Relaxed structures from a DFT study of the ligand transfer F* + HI → I* + HF, which hands I to the added Zr atom (originally bonded to 6 F) on β-ZrF4(100) with one added ZrF4 unit

They can include metastable forms and reference structures, such as a clean host or a free molecule. Learned potentials proposed many of the starting structures, and made any amorphous part.

A slab (F132HIZr33), relaxed in r2SCAN+rVV10 with the first 54 atoms held:
167
Lattice="12.5928 0 0 3.1541 12.1914 0 0 0 30" pbc="T T F"
F 8.293 0.229 6.013
F 3.203 1.425 6
F 3.574 6.325 6.014
F 11.076 7.521 6
F 10.513 4.226 6.604
F 6.764 6.041 6.618
F 5.794 10.322 6.604
F 14.638 12.137 6.618
F 1.495 4.386 6.896
F 9.369 10.482 6.896
F 5.878 0.895 7.079
F 13.751 6.991 7.079
F 4.005 3.724 7.285
F 11.879 9.819 7.285
Zr 4.113 1.719 7.613
Zr 2.83 5.574 7.57
Zr 11.987 7.815 7.613
Zr 10.704 11.67 7.57
F 10.845 2.102 8.087
F 6.126 8.197 8.088
F 8.74 5.354 8.188
F 4.021 11.45 8.188
F 11.486 5.972 8.32
F 6.767 12.068 8.32
F 4.787 5.819 8.4
F 12.66 11.915 8.4
Zr 11.532 0.152 8.48
Zr 10.416 4.125 8.471
Zr 6.812 6.248 8.48
Zr 5.697 10.221 8.471
F 7.436 0.999 9.049
F 2.662 2.151 9
F 2.717 7.094 9.049
F 10.536 8.247 9.001
F 0.376 1.393 9.327
F 5.309 2.244 9.284
F 8.855 3.015 9.265
F 12.305 3.808 9.312
F 6.688 4.335 9.289
F 8.249 7.488 9.327
F 13.182 8.34 9.285
F 4.135 9.111 9.265
F 7.586 9.904 9.312
F 14.561 10.431 9.289
F 2.225 4.56 9.396
F 10.1 10.656 9.396
F 10.72 0.757 10.428
Zr 7.088 2.545 10.386
Zr 1.327 2.974 10.4
F 10.132 5.055 10.414
F 6.001 6.853 10.428
Zr 2.369 8.641 10.386
Zr 9.201 9.069 10.4
F 5.413 11.15 10.414
F 6.191 0.977 11.447
F 14.056 7.062 11.437
F 11.031 9.441 11.401
F 1.839 1.194 11.457
F 8.64 1.623 11.488
F 3.096 3.357 11.496
F 8.04 4.024 11.466
F 13.405 4.642 11.547
F 9.713 7.304 11.456
F 3.92 7.735 11.507
F 3.323 10.137 11.474
F 8.679 10.735 11.537
F 12.287 2.457 11.567
F 5.623 3.495 11.56
F 7.547 8.56 11.552
F 13.519 9.577 11.576
F 12.23 0.095 12.344
Zr 9.38 5.385 12.331
F 7.49 6.17 12.289
Zr 10.609 1.465 12.367
F 10.302 3.485 12.377
Zr 5.885 7.559 12.368
F 5.581 9.595 12.423
Zr 4.67 11.484 12.352
F 5.091 5.701 12.807
F 11.388 5.686 12.778
F 6.679 11.814 12.762
F 13.006 11.78 12.784
F 10.602 11.346 12.987
Zr 12.149 9.92 13.121
F 4.629 1.795 13.19
Zr 4.301 3.813 13.18
F 2.685 5.181 13.188
Zr 13.396 5.99 13.172
F 12.445 7.892 13.208
Zr 8.699 12.095 13.162
F 10.397 9.033 13.8
F 9.342 6.715 13.949
F 2.216 7.434 13.865
F 1.5 0.614 13.99
F 6.917 1.238 14.049
F 9.293 1.804 13.977
F 2.639 2.806 14.002
F 13.065 4.007 14.015
F 8.638 4.328 14.008
F 4.626 7.942 14.047
F 7.133 7.877 14.02
F 8.341 10.214 14.02
F 11.8 1.821 14.09
F 6.245 3.634 14.072
F 13.99 9.764 14.149
F 3.869 10.407 14.073
F 4.915 0.225 15.15
Zr 0.977 2.303 15.131
F 4.174 4.508 15.124
F 12.866 6.225 15.112
Zr 8.878 8.408 15.076
Zr 3.05 8.8 15.135
F 11.873 10.817 15.08
Zr 7.847 2.759 15.151
F 10.766 7.665 15.754
F 9.607 3.163 16.132
F 3.523 6.949 16.135
F 7.246 9.2 16.099
F 8.293 0.909 16.24
F 2.659 1.427 16.21
F 1.909 3.821 16.238
F 13.991 8.202 16.212
F 9.721 9.968 16.23
F 0.235 0.676 16.272
F 6.162 2.271 16.323
F 12.155 3.077 16.449
F 7.458 4.404 16.436
F 4.655 9.195 16.447
F 8.347 6.964 16.465
F 15.04 10.398 16.48
Zr 4.549 1.181 17.043
Zr 11.19 11.181 17.006
Zr 3.335 5.102 17.058
Zr 12.337 7.223 17.098
F 12.139 9.399 17.131
F 11.444 5.396 17.219
F 6.811 11.485 17.186
F 5.388 5.517 17.253
F 4.099 3.157 17.37
F 14.07 5.952 17.369
F 9.45 12.177 17.473
F 13.086 11.747 17.674
Zr 6.138 9.699 17.86
Zr 15.171 11.832 17.928
Zr 10.716 3.495 17.973
Zr 7.327 5.814 17.999
F 6.285 7.647 18.041
F 4.478 11.151 18.102
F 9.19 4.946 18.237
F 10.527 7.701 18.165
F 11.735 1.573 18.401
F 8.15 9.535 18.379
F 9.303 2.372 18.618
F 4.376 1.075 18.912
F 3.352 5.054 18.936
F 12.926 7.586 18.874
F 10.662 10.386 18.886
F 8.321 7.098 19.427
F 11.619 4.03 19.539
F 6.734 4.8 19.456
Zr 9.596 8.722 19.746
F 6.003 9.821 19.742
F 14.894 11.349 19.716
H 2.142 7.365 19.805
I 3.503 8.198 20.084
F 10.843 7.961 20.933
F 8.686 9.723 21.062

A slab (F132HIZr33), relaxed in r2SCAN+rVV10 with the first 54 atoms held:
167
Lattice="12.5928 0 0 3.1541 12.1914 0 0 0 30" pbc="T T F"
F 8.293 0.229 6.013
F 3.203 1.425 6
F 3.574 6.325 6.014
F 11.076 7.521 6
F 10.513 4.226 6.604
F 6.764 6.041 6.618
F 5.794 10.322 6.604
F 14.638 12.137 6.618
F 1.495 4.386 6.896
F 9.369 10.482 6.896
F 5.878 0.895 7.079
F 13.751 6.991 7.079
F 4.005 3.724 7.285
F 11.879 9.819 7.285
Zr 4.113 1.719 7.613
Zr 2.83 5.574 7.57
Zr 11.987 7.815 7.613
Zr 10.704 11.67 7.57
F 10.845 2.102 8.087
F 6.126 8.197 8.088
F 8.74 5.354 8.188
F 4.021 11.45 8.188
F 11.486 5.972 8.32
F 6.767 12.068 8.32
F 4.787 5.819 8.4
F 12.66 11.915 8.4
Zr 11.532 0.152 8.48
Zr 10.416 4.125 8.471
Zr 6.812 6.248 8.48
Zr 5.697 10.221 8.471
F 7.436 0.999 9.049
F 2.662 2.151 9
F 2.717 7.094 9.049
F 10.536 8.247 9.001
F 0.376 1.393 9.327
F 5.309 2.244 9.284
F 8.855 3.015 9.265
F 12.305 3.808 9.312
F 6.688 4.335 9.289
F 8.249 7.488 9.327
F 13.182 8.34 9.285
F 4.135 9.111 9.265
F 7.586 9.904 9.312
F 14.561 10.431 9.289
F 2.225 4.56 9.396
F 10.1 10.656 9.396
F 10.72 0.757 10.428
Zr 7.088 2.545 10.386
Zr 1.327 2.974 10.4
F 10.132 5.055 10.414
F 6.001 6.853 10.428
Zr 2.369 8.641 10.386
Zr 9.201 9.069 10.4
F 5.413 11.15 10.414
F 14.053 7.056 11.426
F 11.03 9.438 11.398
F 6.186 0.98 11.453
F 1.844 1.197 11.456
F 8.638 1.622 11.487
F 3.1 3.366 11.491
F 8.039 4.025 11.467
F 9.711 7.304 11.457
F 3.922 7.735 11.508
F 7.547 8.557 11.55
F 3.324 10.137 11.475
F 8.677 10.73 11.544
F 12.289 2.455 11.566
F 5.621 3.497 11.555
F 13.411 4.636 11.556
F 13.52 9.577 11.575
F 12.232 0.097 12.345
Zr 9.381 5.383 12.332
F 7.49 6.168 12.297
Zr 10.61 1.465 12.366
F 10.302 3.482 12.367
Zr 5.889 7.559 12.368
F 5.585 9.597 12.42
Zr 4.673 11.488 12.351
F 5.089 5.703 12.819
F 11.389 5.683 12.773
F 6.681 11.815 12.767
F 13.007 11.78 12.782
F 10.601 11.35 12.971
Zr 12.143 9.924 13.115
F 4.628 1.797 13.201
Zr 4.301 3.809 13.176
F 2.685 5.187 13.212
Zr 13.393 5.994 13.171
F 12.436 7.893 13.192
Zr 8.699 12.096 13.172
F 2.216 7.461 13.822
F 10.399 9.037 13.806
F 1.499 0.61 13.992
F 9.293 1.798 13.975
F 2.612 2.804 13.967
F 13.049 4.025 14.036
F 8.661 4.323 14.013
F 9.351 6.716 13.95
F 7.143 7.885 14.02
F 4.637 7.952 14.046
F 8.348 10.221 14.039
F 6.917 1.229 14.06
F 11.801 1.834 14.086
F 6.265 3.632 14.054
F 3.87 10.407 14.068
F 13.971 9.767 14.15
Zr 0.977 2.311 15.131
F 4.179 4.435 15.131
F 12.885 6.258 15.11
Zr 8.888 8.404 15.082
Zr 3.043 8.799 15.107
F 11.843 10.834 15.076
F 4.917 0.233 15.164
Zr 7.853 2.756 15.152
F 10.769 7.672 15.777
F 9.622 3.132 16.144
F 3.512 6.911 16.061
F 7.252 9.187 16.118
F 8.273 0.919 16.249
F 2.678 1.439 16.205
F 1.916 3.812 16.24
F 14.027 8.208 16.23
F 0.235 0.687 16.252
F 6.133 2.302 16.324
F 9.703 9.957 16.267
F 7.497 4.393 16.422
F 15.033 10.434 16.413
F 12.16 3.066 16.484
F 8.359 6.959 16.462
F 4.608 9.158 16.484
Zr 11.181 11.182 17.011
Zr 4.548 1.197 17.063
Zr 3.351 5.113 17.051
F 5.427 5.499 17.126
Zr 12.366 7.232 17.127
F 12.149 9.413 17.112
F 11.449 5.41 17.23
F 6.839 11.49 17.21
F 14.071 5.926 17.364
F 6.296 0 17.485
F 4.064 3.178 17.475
F 13.072 11.767 17.67
Zr 6.109 9.699 17.848
Zr 15.162 11.814 17.895
Zr 10.719 3.509 17.988
Zr 7.313 5.813 17.972
F 6.242 7.624 17.994
F 4.503 11.202 18.027
F 9.191 4.953 18.229
F 10.564 7.711 18.203
F 11.729 1.519 18.449
F 8.063 9.567 18.491
F 9.323 2.381 18.656
F 4.384 1.075 18.934
F 3.515 5.379 18.903
F 13.01 7.652 18.854
F 10.646 10.362 18.882
F 6.681 4.774 19.397
F 8.288 7.115 19.384
F 11.746 4.005 19.493
F 14.934 10.963 19.55
F 5.661 9.565 19.67
Zr 9.581 8.705 19.763
F 10.747 7.838 20.963
F 8.771 9.776 21.091
I 9.195 4.637 21.955
H 10.668 5.287 22.05

A slab (F132HIZr33), relaxed in r2SCAN+rVV10 with the first 54 atoms held:
167
Lattice="12.5928 0 0 3.1541 12.1914 0 0 0 30" pbc="T T F"
F 8.293 0.229 6.013
F 3.203 1.425 6
F 3.574 6.325 6.014
F 11.076 7.521 6
F 10.513 4.226 6.604
F 6.764 6.041 6.618
F 5.794 10.322 6.604
F 14.638 12.137 6.618
F 1.495 4.386 6.896
F 9.369 10.482 6.896
F 5.878 0.895 7.079
F 13.751 6.991 7.079
F 4.005 3.724 7.285
F 11.879 9.819 7.285
Zr 4.113 1.719 7.613
Zr 2.83 5.574 7.57
Zr 11.987 7.815 7.613
Zr 10.704 11.67 7.57
F 10.845 2.102 8.087
F 6.126 8.197 8.088
F 8.74 5.354 8.188
F 4.021 11.45 8.188
F 11.486 5.972 8.32
F 6.767 12.068 8.32
F 4.787 5.819 8.4
F 12.66 11.915 8.4
Zr 11.532 0.152 8.48
Zr 10.416 4.125 8.471
Zr 6.812 6.248 8.48
Zr 5.697 10.221 8.471
F 7.436 0.999 9.049
F 2.662 2.151 9
F 2.717 7.094 9.049
F 10.536 8.247 9.001
F 0.376 1.393 9.327
F 5.309 2.244 9.284
F 8.855 3.015 9.265
F 12.305 3.808 9.312
F 6.688 4.335 9.289
F 8.249 7.488 9.327
F 13.182 8.34 9.285
F 4.135 9.111 9.265
F 7.586 9.904 9.312
F 14.561 10.431 9.289
F 2.225 4.56 9.396
F 10.1 10.656 9.396
F 10.72 0.757 10.428
Zr 7.088 2.545 10.386
Zr 1.327 2.974 10.4
F 10.132 5.055 10.414
F 6.001 6.853 10.428
Zr 2.369 8.641 10.386
Zr 9.201 9.069 10.4
F 5.413 11.15 10.414
F 6.19 0.977 11.45
F 14.056 7.058 11.431
F 11.026 9.441 11.405
F 1.843 1.194 11.455
F 8.639 1.623 11.486
F 3.097 3.362 11.495
F 8.039 4.025 11.466
F 9.713 7.305 11.457
F 3.922 7.737 11.51
F 3.322 10.137 11.477
F 8.68 10.733 11.543
F 12.29 2.454 11.567
F 5.62 3.496 11.555
F 13.409 4.637 11.555
F 7.548 8.559 11.551
F 13.516 9.579 11.57
F 12.23 0.095 12.348
Zr 9.382 5.385 12.33
F 7.491 6.169 12.294
Zr 10.608 1.466 12.367
F 10.304 3.484 12.367
Zr 5.889 7.558 12.369
F 5.583 9.595 12.419
Zr 4.672 11.486 12.351
F 5.087 5.703 12.813
F 11.389 5.684 12.772
F 6.68 11.811 12.769
F 13.004 11.782 12.783
F 10.602 11.347 12.992
Zr 12.148 9.922 13.119
F 4.625 1.796 13.192
Zr 4.301 3.811 13.178
F 2.684 5.181 13.208
Zr 13.393 5.991 13.174
F 12.444 7.894 13.196
Zr 8.7 12.096 13.169
F 2.219 7.445 13.84
F 10.409 9.031 13.818
F 1.501 0.613 13.988
F 6.915 1.243 14.048
F 9.292 1.805 13.973
F 2.627 2.805 13.988
F 13.055 4.016 14.033
F 8.653 4.327 14.006
F 9.355 6.715 13.951
F 7.142 7.88 14.021
F 8.351 10.216 14.032
F 11.799 1.832 14.087
F 6.255 3.639 14.055
F 4.636 7.948 14.051
F 13.992 9.768 14.132
F 3.88 10.406 14.075
Zr 0.977 2.303 15.131
Zr 7.848 2.764 15.149
F 4.182 4.467 15.134
F 12.866 6.247 15.107
Zr 8.887 8.4 15.084
Zr 3.044 8.798 15.114
F 11.869 10.815 15.088
F 4.921 0.236 15.158
F 10.757 7.672 15.8
F 9.611 3.147 16.137
F 3.512 6.932 16.1
F 7.255 9.196 16.107
F 0.224 0.679 16.247
F 8.274 0.914 16.233
F 2.668 1.43 16.21
F 1.913 3.807 16.245
F 13.997 8.218 16.206
F 6.142 2.301 16.321
F 9.705 9.969 16.255
F 7.473 4.419 16.405
F 15.031 10.424 16.424
F 12.159 3.054 16.485
F 8.349 6.955 16.465
F 4.617 9.167 16.487
Zr 11.18 11.187 17.011
Zr 4.55 1.197 17.055
Zr 3.341 5.107 17.055
Zr 12.364 7.228 17.137
F 5.401 5.518 17.211
F 12.127 9.411 17.152
F 6.84 11.491 17.19
F 11.484 5.389 17.253
F 14.074 5.935 17.348
F 4.076 3.167 17.444
F 6.298 0.01 17.483
F 13.072 11.77 17.669
Zr 6.123 9.707 17.842
Zr 15.163 11.811 17.9
Zr 10.716 3.493 17.982
Zr 7.319 5.804 17.995
F 6.277 7.648 18.002
F 4.502 11.205 18.025
F 9.206 4.944 18.204
F 10.568 7.663 18.236
F 11.745 1.52 18.463
F 8.093 9.582 18.462
F 9.314 2.355 18.623
F 13.04 7.652 18.848
F 4.374 1.068 18.926
F 3.422 5.233 18.928
F 10.611 10.39 18.893
F 6.786 4.59 19.322
F 8.336 7.067 19.396
F 11.601 4.001 19.567
F 14.924 10.954 19.551
F 5.715 9.654 19.682
Zr 9.584 8.716 19.762
F 10.936 8.161 20.943
F 8.516 9.483 21.12
I 5.235 7.015 21.385
H 4.916 5.448 21.602

A slab (F131IZr33), relaxed in r2SCAN+rVV10 with the first 54 atoms held:
165
Lattice="12.5928 0 0 3.1541 12.1914 0 0 0 30" pbc="T T F"
F 8.293 0.229 6.013
F 3.203 1.425 6
F 3.574 6.325 6.014
F 11.076 7.521 6
F 10.513 4.226 6.604
F 6.764 6.041 6.618
F 5.794 10.322 6.604
F 14.638 12.137 6.618
F 1.495 4.386 6.896
F 9.369 10.482 6.896
F 5.878 0.895 7.079
F 13.751 6.991 7.079
F 4.005 3.724 7.285
F 11.879 9.819 7.285
Zr 4.113 1.719 7.613
Zr 2.83 5.574 7.57
Zr 11.987 7.815 7.613
Zr 10.704 11.67 7.57
F 10.845 2.102 8.087
F 6.126 8.197 8.088
F 8.74 5.354 8.188
F 4.021 11.45 8.188
F 11.486 5.972 8.32
F 6.767 12.068 8.32
F 4.787 5.819 8.4
F 12.66 11.915 8.4
Zr 11.532 0.152 8.48
Zr 10.416 4.125 8.471
Zr 6.812 6.248 8.48
Zr 5.697 10.221 8.471
F 7.436 0.999 9.049
F 2.662 2.151 9
F 2.717 7.094 9.049
F 10.536 8.247 9.001
F 0.376 1.393 9.327
F 5.309 2.244 9.284
F 8.855 3.015 9.265
F 12.305 3.808 9.312
F 6.688 4.335 9.289
F 8.249 7.488 9.327
F 13.182 8.34 9.285
F 4.135 9.111 9.265
F 7.586 9.904 9.312
F 14.561 10.431 9.289
F 2.225 4.56 9.396
F 10.1 10.656 9.396
F 10.72 0.757 10.428
Zr 7.088 2.545 10.386
Zr 1.327 2.974 10.4
F 10.132 5.055 10.414
F 6.001 6.853 10.428
Zr 2.369 8.641 10.386
Zr 9.201 9.069 10.4
F 5.413 11.15 10.414
F 14.054 7.056 11.427
F 11.031 9.436 11.397
F 6.186 0.981 11.454
F 1.844 1.196 11.456
F 8.639 1.622 11.486
F 3.099 3.366 11.493
F 8.039 4.024 11.467
F 9.711 7.304 11.457
F 3.922 7.736 11.509
F 7.547 8.557 11.55
F 3.324 10.138 11.475
F 8.676 10.73 11.545
F 12.289 2.456 11.566
F 5.621 3.498 11.556
F 13.41 4.636 11.556
F 13.521 9.577 11.576
F 12.232 0.097 12.346
Zr 9.381 5.383 12.332
F 7.49 6.168 12.296
Zr 10.609 1.465 12.366
F 10.302 3.482 12.367
Zr 5.89 7.559 12.368
F 5.585 9.598 12.421
Zr 4.673 11.488 12.351
F 5.089 5.703 12.82
F 11.388 5.683 12.776
F 6.681 11.816 12.767
F 13.009 11.779 12.782
F 10.601 11.35 12.966
Zr 12.142 9.924 13.115
F 4.629 1.797 13.202
Zr 4.302 3.81 13.177
F 2.685 5.186 13.214
Zr 13.393 5.993 13.171
F 12.437 7.893 13.195
Zr 8.699 12.096 13.174
F 2.216 7.459 13.825
F 10.399 9.038 13.807
F 9.35 6.716 13.948
F 1.5 0.61 13.993
F 9.292 1.799 13.973
F 2.616 2.802 13.972
F 13.051 4.023 14.034
F 8.658 4.325 14.011
F 7.142 7.884 14.021
F 4.637 7.952 14.046
F 8.348 10.22 14.04
F 6.916 1.227 14.064
F 11.801 1.836 14.086
F 6.266 3.631 14.055
F 3.868 10.406 14.069
F 13.97 9.765 14.154
Zr 0.978 2.311 15.132
F 4.182 4.439 15.131
F 12.885 6.252 15.111
Zr 8.889 8.402 15.083
Zr 3.043 8.798 15.108
F 11.841 10.842 15.071
F 4.914 0.232 15.165
Zr 7.853 2.756 15.153
F 10.772 7.664 15.769
F 9.627 3.141 16.132
F 3.518 6.911 16.065
F 7.254 9.184 16.118
F 0.225 0.689 16.248
F 8.277 0.923 16.25
F 2.673 1.433 16.214
F 1.919 3.814 16.238
F 14.031 8.203 16.232
F 6.133 2.301 16.324
F 9.705 9.955 16.265
F 7.5 4.39 16.43
F 15.036 10.429 16.419
F 12.167 3.072 16.489
F 8.364 6.954 16.463
F 4.613 9.156 16.482
Zr 11.184 11.183 17.007
Zr 4.549 1.196 17.067
Zr 3.353 5.114 17.053
F 5.43 5.493 17.138
Zr 12.363 7.233 17.123
F 12.154 9.412 17.094
F 6.852 11.484 17.222
F 11.452 5.411 17.257
F 14.072 5.929 17.368
F 6.3 0 17.485
F 4.063 3.177 17.473
F 13.075 11.764 17.668
Zr 6.107 9.696 17.847
Zr 15.165 11.816 17.895
Zr 10.714 3.499 17.984
Zr 7.318 5.813 17.979
F 6.25 7.621 17.996
F 4.507 11.213 18.014
F 9.188 4.942 18.25
F 10.537 7.739 18.181
F 11.732 1.524 18.452
F 8.062 9.545 18.498
F 9.309 2.364 18.625
F 4.389 1.079 18.937
F 3.512 5.375 18.905
F 12.989 7.657 18.853
F 10.658 10.354 18.872
F 6.697 4.791 19.419
F 8.303 7.108 19.403
F 11.635 3.991 19.552
F 14.939 10.973 19.555
F 5.609 9.549 19.653
Zr 9.596 8.705 19.766
F 10.764 7.766 20.89
I 8.518 10.196 21.785

A slab (F132HIZr33), relaxed in r2SCAN+rVV10 with the first 54 atoms held:
167
Lattice="12.5928 0 0 3.1541 12.1914 0 0 0 30" pbc="T T F"
F 8.293 0.229 6.013
F 3.203 1.425 6
F 3.574 6.325 6.014
F 11.076 7.521 6
F 10.513 4.226 6.604
F 6.764 6.041 6.618
F 5.794 10.322 6.604
F 14.638 12.137 6.618
F 1.495 4.386 6.896
F 9.369 10.482 6.896
F 5.878 0.895 7.079
F 13.751 6.991 7.079
F 4.005 3.724 7.285
F 11.879 9.819 7.285
Zr 4.113 1.719 7.613
Zr 2.83 5.574 7.57
Zr 11.987 7.815 7.613
Zr 10.704 11.67 7.57
F 10.845 2.102 8.087
F 6.126 8.197 8.088
F 8.74 5.354 8.188
F 4.021 11.45 8.188
F 11.486 5.972 8.32
F 6.767 12.068 8.32
F 4.787 5.819 8.4
F 12.66 11.915 8.4
Zr 11.532 0.152 8.48
Zr 10.416 4.125 8.471
Zr 6.812 6.248 8.48
Zr 5.697 10.221 8.471
F 7.436 0.999 9.049
F 2.662 2.151 9
F 2.717 7.094 9.049
F 10.536 8.247 9.001
F 0.376 1.393 9.327
F 5.309 2.244 9.284
F 8.855 3.015 9.265
F 12.305 3.808 9.312
F 6.688 4.335 9.289
F 8.249 7.488 9.327
F 13.182 8.34 9.285
F 4.135 9.111 9.265
F 7.586 9.904 9.312
F 14.561 10.431 9.289
F 2.225 4.56 9.396
F 10.1 10.656 9.396
F 10.72 0.757 10.428
Zr 7.088 2.545 10.386
Zr 1.327 2.974 10.4
F 10.132 5.055 10.414
F 6.001 6.853 10.428
Zr 2.369 8.641 10.386
Zr 9.201 9.069 10.4
F 5.413 11.15 10.414
F 6.217 0.965 11.449
F 14.055 7.065 11.446
F 11.036 9.454 11.396
F 1.837 1.191 11.453
F 8.646 1.63 11.482
F 3.085 3.355 11.501
F 5.62 3.507 11.542
F 8.037 4.033 11.463
F 13.398 4.646 11.543
F 9.714 7.305 11.456
F 3.919 7.736 11.509
F 7.547 8.558 11.549
F 3.317 10.14 11.476
F 12.289 2.454 11.565
F 13.513 9.572 11.57
F 8.692 10.723 11.562
Zr 9.381 5.381 12.332
F 7.49 6.176 12.314
F 12.225 0.095 12.361
Zr 10.608 1.464 12.368
F 10.305 3.484 12.37
Zr 5.887 7.56 12.367
F 5.576 9.591 12.408
Zr 4.669 11.487 12.351
F 5.086 5.706 12.802
F 11.39 5.686 12.78
F 6.675 11.8 12.751
F 12.998 11.774 12.785
F 10.601 11.343 13.046
F 4.62 1.797 13.115
Zr 12.145 9.913 13.121
Zr 4.306 3.812 13.175
F 2.682 5.172 13.178
Zr 13.397 5.984 13.174
F 12.449 7.892 13.23
Zr 8.686 12.101 13.171
F 10.363 9.016 13.753
F 2.221 7.416 13.881
F 1.508 0.631 13.985
F 9.275 1.792 13.96
F 2.674 2.796 14.045
F 13.079 4.001 14.008
F 8.646 4.312 14.003
F 9.351 6.701 13.953
F 4.63 7.948 14.048
F 7.139 7.922 14.027
F 6.881 1.228 14.08
F 11.793 1.85 14.084
F 6.244 3.623 14.05
F 14.034 9.763 14.103
F 8.34 10.25 14.084
F 3.901 10.416 14.081
F 4.79 0.303 15.114
Zr 0.977 2.307 15.14
F 4.175 4.528 15.111
F 12.87 6.208 15.122
Zr 8.892 8.399 15.076
Zr 3.051 8.812 15.12
F 11.918 10.696 15.12
Zr 7.847 2.749 15.154
F 10.844 7.683 15.711
F 9.626 3.119 16.132
F 3.516 6.996 16.145
F 12.755 0.675 16.206
F 8.292 0.898 16.215
F 1.902 3.861 16.232
F 13.949 8.227 16.199
F 7.335 9.182 16.2
F 9.762 9.919 16.24
F 2.593 1.434 16.292
F 6.12 2.322 16.312
F 7.494 4.386 16.4
F 8.38 6.911 16.406
F 15.049 10.396 16.449
F 12.174 3.072 16.49
F 4.671 9.218 16.457
Zr 4.531 1.21 17.045
Zr 3.349 5.138 17.044
Zr 11.19 11.17 17.025
F 5.411 5.511 17.132
Zr 12.318 7.215 17.087
F 11.382 5.414 17.154
F 6.866 11.486 17.246
F 6.27 0.019 17.312
F 12.185 9.378 17.331
F 4.046 3.193 17.432
F 14.07 6.005 17.362
F 13.095 11.781 17.638
Zr 6.13 9.696 17.891
Zr 15.179 11.822 17.902
Zr 10.715 3.485 17.97
Zr 7.323 5.808 17.967
F 6.247 7.631 17.975
F 4.522 11.253 18.023
F 10.428 7.798 18.08
F 9.181 4.875 18.232
F 11.796 1.533 18.474
F 9.364 2.305 18.639
F 8.054 9.585 18.688
F 10.461 10.517 18.789
F 4.464 1.102 18.922
F 3.472 5.348 18.905
F 12.614 7.122 19.034
F 6.679 4.715 19.347
F 8.299 7.037 19.297
F 11.681 4.075 19.485
F 14.919 10.929 19.532
F 5.5 9.524 19.652
Zr 9.667 8.671 19.816
H 11.528 6.77 20.009
F 10.643 6.721 20.42
F 11.299 9.134 20.65
I 8.195 9.04 22.084
